DFT results

Task: estimate the r²SCAN result for Cu2InAlS4 in I-4.
Answer: heat of formation -0.8 eV/atom